Calculated properties

Calculations on the gas-phase ligand exchange Sn(CH3)4 + SiH2Cl2 → Sn(CH3)3Cl + SiH2ClCH3 with PBE0-D3(BJ)//ωB97X-D3(BJ) (remark: not checked against measurements; part of the path wasn't followed, so the barrier may be higher) yield a ΔH‡ (298 K, singlet path, vs. separated reactants) of 136.3 kJ/mol.
Calculations on the insertion channel of the gas-phase SiF<sub>2</sub> + WOF<sub>4</sub> reaction leading to WO(SiF<sub>3</sub>)F<sub>3</sub> with PBE0-D3(BJ)//ωB97X-D3(BJ) (remark: the same calculation in ωB97M-V missed its lab check on activation energies) yield a ΔH‡ (298 K, singlet path, vs. separated reactants) of -12.2 kJ/mol.
With PW6B95-D3(BJ)//ωB97X-D3(BJ), we obtain for the gas-phase abstraction Ru(CH3)Cp(CO)2 + CH3 → Ru(CH2)Cp(CO)2 + CH4 (remark: the same calculation in ωB97M-V missed its lab check on activation energies) a 298 K activation enthalpy for the doublet channel measured from the separated-reactant asymptote of 34.5 kJ/mol.
Calculations on the gas-phase oxidative addition Ru(CO)3 + HF → RuHF(CO)3 with PBE0-D3(BJ)//ωB97X-D3(BJ) (remark: the same calculation in ωB97M-V missed its lab check on activation energies) yield a ΔH‡ (298 K, singlet path, vs. separated reactants) of -11.5 kJ/mol.
With ωB97M-V//ωB97X-D3(BJ), we obtain for the gas-phase oxidative addition Rh(C2H4)2(acac) + H2S → RhH(C2H4)2(acac)(SH) (acac: acetylacetonate) (remark: this method missed its lab check on activation energies) a ΔH‡ (298 K, singlet path, vs. separated reactants) of 65.1 kJ/mol.
Calculations on the gas-phase formation of Ta(PH<sub>2</sub>)Br<sub>4</sub> and HBr from TaBr<sub>5</sub> and PH<sub>3</sub> by protonolysis with PBE0-D3(BJ)//ωB97X-D3(BJ) (remark: the same calculation in ωB97M-V missed its lab check on activation energies; the saddle lies below the separated products) yield a ΔH‡ (298 K, singlet path, vs. separated reactants) of 68.1 kJ/mol.
With PW6B95-D3(BJ)//ωB97X-D3(BJ), we obtain for the gas-phase abstraction Ti(N(CH3)2)2Cl2 + H → Ti(CH3NCH2)(N(CH3)2)Cl2 + H2 (remark: the same calculation in ωB97M-V missed its lab check on activation energies) a 298 K activation enthalpy for the doublet channel measured from the separated-reactant asymptote of 5.8 kJ/mol.
Calculations on the gas-phase protolysis Ni(CH2CHCH2)Cp + (CH3)3CNH2 → Ni((CH3)3CNH)Cp + CH3CHCH2 with PBE0-D3(BJ)//ωB97X-D3(BJ) (remark: the same calculation in ωB97M-V missed its lab check on activation energies) yield a ΔH‡ (298 K, singlet path, vs. separated reactants) of 65.9 kJ/mol.
Calculations on the insertion channel of the gas-phase SiF<sub>2</sub> + Ti(CH<sub>3</sub>)Cl<sub>3</sub> reaction leading to Ti(SiF<sub>2</sub>CH<sub>3</sub>)Cl<sub>3</sub> with PW6B95-D3(BJ)//ωB97X-D3(BJ) (remark: the same calculation in ωB97M-V missed its lab check on activation energies) yield a ΔH‡ (298 K, singlet path, vs. separated reactants) of 4.4 kJ/mol.
With r²SCAN-D4//ωB97X-D3(BJ), we obtain for the vapor-phase ligand metathesis of TiH<sub>3</sub>F with SiH<sub>4</sub> giving TiH<sub>4</sub> and SiH<sub>3</sub>F (remark: not checked against measurements; the saddle lies below the separated products) a ΔH‡ (298 K, singlet path, vs. separated reactants) of 91.8 kJ/mol.
Calculations on the gas-phase proton-transfer reaction WBr5 + N2H4 → W(NH2NH)Br4 + HBr with ωB97M-V//ωB97X-D3(BJ) (remark: this method missed its lab check on activation energies; strong spin-orbit coupling is left out) yield a 298 K activation enthalpy for the doublet channel measured from the separated-reactant asymptote of -27.2 kJ/mol.
Calculations on the gas-phase protolysis WCl5 + H2O2 → W(OOH)Cl4 + HCl with r²SCAN-D4//ωB97X-D3(BJ) (remark: the same calculation in ωB97M-V missed its lab check on activation energies; strong spin-orbit coupling is left out) yield a 298 K activation enthalpy for the doublet channel measured from the separated-reactant asymptote of -13.1 kJ/mol.
Calculations on the gas-phase protolysis TaH2(CH3O)Cp2 + CH3OH → TaH(CH3O)2Cp2 + H2 with r²SCAN-D4//ωB97X-D3(BJ) (remark: the same calculation in ωB97M-V missed its lab check on activation energies; part of the path wasn't followed, so the barrier may be higher) yield a ΔH‡ (298 K, singlet path, vs. separated reactants) of 61.6 kJ/mol.
With PW6B95-D3(BJ)//ωB97X-D3(BJ), we obtain for the gas-phase ligand exchange GeCl4 + Ga(CH3)3 → GeCl3CH3 + Ga(CH3)2Cl (remark: not checked against measurements) a ΔH‡ (298 K, singlet path, vs. separated reactants) of 69.6 kJ/mol.
Calculations on the gas-phase formation of Si(OCH<sub>3</sub>)<sub>4</sub> and CH<sub>4</sub> from Si(CH<sub>3</sub>)(OCH<sub>3</sub>)<sub>3</sub> and CH<sub>3</sub>OH by protonolysis with PBE0-D3(BJ)//ωB97X-D3(BJ) (remark: the same calculation in ωB97M-V missed its lab check on activation energies) yield a ΔH‡ (298 K, singlet path, vs. separated reactants) of 152.1 kJ/mol.
With ωB97M-V//ωB97X-D3(BJ), we obtain for the gas-phase formation of TaH<sub>2</sub>I<sub>3</sub> and HI from TaHI<sub>4</sub> and H<sub>2</sub> by protonolysis (remark: this method missed its lab check on activation energies) a ΔH‡ (298 K, singlet path, vs. separated reactants) of 117.5 kJ/mol.
With r²SCAN-D4//ωB97X-D3(BJ), we obtain for the gas-phase formation of SiCl<sub>4</sub> and HF from SiCl<sub>3</sub>F and HCl by protonolysis (remark: the same calculation in ωB97M-V missed its lab check on activation energies) a ΔH‡ (298 K, singlet path, vs. separated reactants) of 159.6 kJ/mol.
Calculations on the gas-phase protolysis Pt(MeCp)(CH3)I2 + HI → Pt(MeCp)I3 + CH4 with r²SCAN-D4//ωB97X-D3(BJ) (remark: the same calculation in ωB97M-V missed its lab check on activation energies) yield a ΔH‡ (298 K, singlet path, vs. separated reactants) of 119.0 kJ/mol.
With ωB97M-V//ωB97X-D3(BJ), we obtain for the gas-phase abstraction Ti(CH3CH(CH3)O)4 + H → Ti(CH3CH(CH3)O)3(CH3C(CH3)O) + H2 (remark: this method missed its lab check on activation energies) a 298 K activation enthalpy for the doublet channel measured from the separated-reactant asymptote of 9.0 kJ/mol.
Calculations on the gas-phase silylation reaction Ti(CH<sub>3</sub>CH(CH<sub>3</sub>)O)4 + SiH<sub>4</sub> → Ti(CH<sub>3</sub>CH(CH<sub>3</sub>)O)3(SiH<sub>3</sub>) + CH<sub>3</sub>CH(CH<sub>3</sub>)OH with r²SCAN-D4//ωB97X-D3(BJ) (remark: not checked against measurements; the saddle lies below the separated products) yield a ΔH‡ (298 K, singlet path, vs. separated reactants) of 142.0 kJ/mol.
Calculations on the gas-phase silylation Hf(N(CH3)2)3Cp + SiH4 → Hf(N(CH3)2)2(SiH3)Cp + HN(CH3)2 with ωB97M-V//ωB97X-D3(BJ) (remark: not checked against measurements) yield a ΔH‡ (298 K, singlet path, vs. separated reactants) of 116.0 kJ/mol.
Calculations on the gas-phase reaction CpTa(CO)₄ + HCl → TaCl(CO)<sub>4</sub> + cyclopentadiene with PBE0-D3(BJ)//ωB97X-D3(BJ) (remark: the same calculation in ωB97M-V missed its lab check on activation energies) yield a ΔH‡ (298 K, singlet path, vs. separated reactants) of 144.8 kJ/mol.
With ωB97M-V//ωB97X-D3(BJ), we obtain for the gas-phase abstraction Nb((CH3)3CN)(N(CH3)2)3 + CH3 → Nb(CH3C(CH2)(CH3)N)(N(CH3)2)3 + CH4 (remark: this method missed its lab check on activation energies) a 298 K activation enthalpy for the doublet channel measured from the separated-reactant asymptote of 53.3 kJ/mol.
With r²SCAN-D4//ωB97X-D3(BJ), we obtain for the gas-phase formation of W(HCOO)(CH<sub>3</sub>)<sub>5</sub> and CH<sub>4</sub> from W(CH<sub>3</sub>)<sub>6</sub> and HCOOH by protonolysis (remark: the same calculation in ωB97M-V missed its lab check on activation energies) a ΔH‡ (298 K, singlet path, vs. separated reactants) of -2.1 kJ/mol.